Crystal & Symmetry & System & Method & Remark & Result \\
\hline
CuAu-I AlAs$_2$Ga & - & -2.25% biaxial strain parallel to (100), zero out-of-plane strain & HSE06 hybrid DFT & - & computed direct gap E$_g$,dir 1.877 eV \\
Sb$_2$V & I4/mcm, no. 140 & -3% biaxial strain parallel to (110), zero out-of-plane strain & PET-OMat-S (machine-learned potential) & - & E(ε) − E(0) 27.08 meV per atom; mean in-plane stress σ$_∥$ (positive = tensile) -8.007 GPa \\
CsLaSeTe & R3m, no. 160 & - & PBE0 & - & computed direct gap E$_g$,dir 3.575 eV \\
Au$_2$BaCaP$_2$ & P-3m1, no. 164 & constrained to the BaCaAg$_2$P$_2$ lattice & M05 & - & computed bandgap energy 0.94 eV \\
SSeSn & P3m1, no. 156 & - & HSE06+D3(BJ) & - & computed direct gap E$_g$,dir 1.786 eV \\
ScAl3N4 & Pm & +1% biaxial strain in the (100) plane & HSE06+BSE & - & electron–hole binding energy of the lowest direct excitonic state 0.478 eV; refractive index at 589 nm including excitonic effects 2.396 \\
NRu$_2$Zr & Cmmm, no. 65 & - & rMS-RPBEl & - & enthalpy of formation -0.12 eV per atom \\
In$_2$N$_3$Sc & P-3m1, no. 164 & biaxially strained by -1.5% in the (0001) plane & r2SCAN meta-GGA & without LO-TO splitting & ω$_{max}$(Γ) 622 1/cm \\
CdKNaO$_2$ & C2/m, no. 12 & - & mBJ & - & computed bandgap energy 3.23 eV \\
CdHg$_3$Se$_5$Zn & Imm2, no. 44 & under 8 GPa & DFT (PBEsol) & - & computed bandgap energy 0.00 eV \\
GeS$_4$Sn$_3$ & Pm, no. 6 & - & r2SCAN+rVV10 & - & volume per atom 23.7 A^3/atom \\
Cu$_2$Se$_2$Sr & I4/mmm, no. 139 & - & r2SCAN meta-GGA & - & volume per atom 20.2 A^3/atom \\